Simulation summary

## α-cristobalite SiO2(101) with a single-silanol density of 4.9 nm⁻², band of the Si-O stretch of OH bonded to Si (the lower in wavenumber of 2 such; one mode per cell) at the reacting site after the step O-SiH3* + H2O → O-SiH2(OH)* + H2 (earlier: SiH3(NiPr2) binds at O-H and loses NiPr2 as HNiPr2), 1.6 nm² cell
rev-vdW-DF2 results
remark: the product may have lower forms
mean length of the stretching bonds: 1.662 Å

## bare Si(100), with buckled dimers (p(2×2)), band of the antisymmetric C-H stretch of CH3 bonded to N (mixed with the antisymmetric C-H stretch of CH3 bonded to C; the higher in wavenumber of 2 such; 6 modes per cell) at the reacting site after the step Hf(NEtMe)4 → Hf(NEtMe)3* + NEtMe*, 1.2 nm² cell
r²SCAN+rVV10 results
remark: the product may have lower forms
mean length of the stretching bonds: 1.095 Å
Cartesian force constant between the bond's two atoms (along the bond): 29.1 eV/Å²
share of the named motion in the band: 79 %